m-HfO2 (space group P21/c) with substitutional La at 6.25% and Sc at 6.25% of cation sites plus charge-compensating vacancies at 3.12% of O sites (fully relaxed, single Hf28La2Sc2O62 SQS) was studied in r2SCAN+rVV10, where its density equals 9.495 g/cm³ and its effective polar phonon frequency equals 323 cm-1. An F atom (bonded to Ge of the surface) of reacted XeF2 (split into Xe (with no bond to the surface), F (on Si) and F (on Ge)) on Si0.5Ge0.5(100)-2×1 with 1 ML of H (one on every dimer atom) (areal coverage of 0.82 per square nanometer) was studied in PBEsol ΔSCF on r2SCAN+rVV10 geometries (remark: its lab check passed, but had no case like this; one random arrangement of the alloy; other products may be lower), where its core-level F 1s binding energy (from the vacuum level of the adsorbate-free surface, calibrated to one measured line) equals 688.87 eV. An O atom (bonded to 2 In and 1 Zn; 2.98 Å from the defect) at an O vacancy holding one H (charge +1; as H on metal; the missing O was bonded to 2 In and 1 Zn; nearest metals In at 2.0 Å, Zn at 2.1 Å, In at 2.2 Å, In at 3.1 Å and Zn at 3.7 Å) in amorphous In-Zn oxide (In:Zn = 1:1) was studied in r²SCAN (remark: not checked against measurements; a learned potential made the glass; without the cell's charged background, about 0.2 eV higher per unit of positive charge; with the core hole its sign may differ), where its initial-state O 1s binding-energy shift (relative to its element's mean in the defect-free film) equals -0.05 eV and its initial-state O 1s binding-energy shift (relative to the same atom without the defect) equals 0.12 eV. monoclinic (P21/c) Hf0.5Zr0.5O2 with B on 12.5% of the cation sites and compensating vacancies on 3.12% of the O sites (stress-free, one quasi-random Hf14Zr14B4O62 cell) was studied in DFT-LDA, where its mean static permittivity (at fixed strain) equals 16.2, its lowest principal static permittivity (at fixed strain) equals 14.2, its middle principal static permittivity (at fixed strain) equals 16.8 and its highest principal static permittivity (at fixed strain) equals 17.8. A surface Mo atom (bonded to O and 10 Mo, and to Mo of the adsorbate; 1.0 Å below the adsorbate-free surface's top heavy atom; one of 2 alike) beside reacted Mo(C6H6)2 (split into C6H6Mo (on Mo and O) and C6H6 (with no bond to the surface)) on (110) surface of molybdenum with a 2×1 superstructure of oxygen in threefold hollows at half-monolayer coverage (areal coverage of 0.89 per square nanometer) was studied in RPBE ΔSCF on r2SCAN+rVV10 geometries (remark: its lab check passed, but had no case like this; other products may be lower), where its core-level Mo 3d5/2 binding energy (from the Fermi level, calibrated to one measured line) equals 228.02 eV and its core-level Mo 3d5/2 binding-energy shift (relative to the substrate's own line) equals 0.13 eV. Within LAK on r2SCAN geometries, a Zn atom (bonded to 4 O; to 5 O without the defect; 2.75 Å from the defect) at an O vacancy holding one H (charge -1; as H on metal; the missing O was bonded to 1 In and 3 Zn; nearest metals In at 1.4 Å, Zn at 1.8 Å, Zn at 2.1 Å, Zn at 2.7 Å and Zn at 3.3 Å) in non-crystalline In-Zn oxide of metal composition In:Zn = 1:3 (remark: such values missed their lab check; a learned potential made the glass; it may ionize in a larger cell; metals trap two of the electrons, and in HSE06 such forms are almost never as stable as charge +1; the sign means little, as η is near 1) is found to have a quadrupole coupling C_Q of ⁶⁷Zn of -21.1 MHz. Within r2SCAN on r2SCAN+rVV10 geometries, an N atom (in C6H18HfMgN3O; bonded to 2 C, Hf and Mg) of the adsorbed product of the step Mg-O-H* + Hf(NMe2)4 → Mg-O-Hf(NMe2)3* + HNMe2 (earlier: MgCp2 binds at O-H and loses Cp as CpH, then H2O replaces the grafted group's Cp with OH, releasing CpH) on α-cristobalite SiO2(101) slab with single (Q3) silanols at a coverage of 4.9 nm⁻² (areal coverage of 0.61 per square nanometer) (remark: the product may have lower forms) is found to have a Bader charge of N (ground state) of -1.36 e, a Bader charge of N (with the core hole, counting its charge) of -1.24 e and an adsorbate's gain of Bader electrons with the core hole (which overstates the charge transfer) of 0.06. Within scalar-relativistic LDA, an isolated pair of neutral He and Cd atoms (lowest electronic state found, classical scattering by the repulsive part of the potential, by centre-of-mass energy) (remark: not checked against measurements) is found to have a momentum-transfer cross section (at 100 eV) of 1.66 Å², a momentum-transfer cross section (at 300 eV) of 0.828 Å², a momentum-transfer cross section (at 1000 eV) of 0.346 Å² and a momentum-transfer cross section (at 3000 eV) of 0.127 Å².